First-principles data

[HSE] barium zirconium selenide (BaZrSe3) (Cmmm, #65), with the lattice vectors of BaZrS3: theoretical lowest direct bandgap = 0.413 eV
[GGA-PBEsol] iron tin silicide (Fe9Sn2Si) (Immm, #71): enthalpy of mixing ΔH_mix from the Fm-3m end members Fe3Sn and Fe3Si = 14.68 meV/atom, ν (Hill average) = 0.365, polycrystalline longitudinal sound velocity = 5.194 km/s, v_t (polycrystal) = 2.398 km/s, Debye temperature from elastic wave velocities = 349.6 K
[vdW-DF-cx] Zr3Ti2Zn (P4/mmm): theoretical electronic band gap = 0.00 eV
[HSE] HfTiSi2C4 (P3m1): theoretical electronic band gap = 1.78 eV
[GW (G₀W₀@PBE)] Ga5B3P8 (R3m, #160), with the lattice vectors of Ga5B3As8: theoretical electronic band gap = 1.38 eV
[vdW-DF-C09] Lu-Co-In compound LuCoIn5 (P4/mmm, #123): formation energy = -0.20 eV per atom
[r²SCAN] D022 NbAl3 (I4/mmm), -1.6% biaxial strain in the (110) plane: lowest Γ-point phonon frequency excluding acoustic modes (imaginary reported as negative) = 183.7 1/cm
[rev-vdW-DF2] ordered Zr3Mo0.5W1.5 (Amm2, #38): electronic density of states near the Fermi level (within about 0.2 eV) = 1.461 states/eV per atom
[r²SCAN] aluminum antimonide (AlSb) (P42/mnm, #136): lowest Γ-point phonon frequency excluding acoustic modes (imaginary reported as negative) = 20.29 1/cm, κ_l,avg (300 K) = 20.04 W/(m·K), κ_L (⊥ c, 300 K) = 17.32 W/(m·K), lattice thermal conductivity κ_L along c at room temperature = 25.48 W/(m·K), κ_l,avg (300 K, no isotope scattering) = 20.45 W/(m·K) [experimental value: AlSb (F-43m): thermal conductivity 60 W/(m K) (298 K, undoped); AlSb (cubic, F-43m): thermal conductivity 0.57 W/(cm K) (300 K); AlSb (sphalerite, F-43m): thermal conductivity 60 W/(m K) (300 K)]
[r2SCAN+D3(BJ)] calcium magnesium tungsten oxide (CaMg2WO6) (R3, #146): ε(0) = 14.0
[GGA-PBEsol] MoW5 (C2/m): formation energy = 0.00 eV per atom
[PET-OMat-S (machine-learned potential)] ordered In0.6Al0.4As0.8Sb0.2 (R3m, #160), with the lattice vectors of Ga3Al2As4Sb (remark: without LO-TO splitting): highest Γ-point phonon frequency = 392 1/cm
[WC] Cd2MgZn3S2Se4 (P1, #1): average volume per atom = 23.6 A^3/atom
[PET-OMat-S (machine-learned potential)] gallium aluminum nitride (GaAl2N3) (I-4m2, #119), +1.6% uniaxial deformation along [100]: average volume per atom = 11.1 A^3/atom
[PET-OMat-S (machine-learned potential)] gadolinium molybdenum oxide (Gd3MoO6) (R-3, #148): lowest Γ-point phonon frequency excluding acoustic modes (imaginary reported as negative) = 85.86 1/cm
[HSE] alpha-AlF3: theoretical electronic band gap = 10.47 eV [experimental value: band gap 11.0 eV (approximate value)]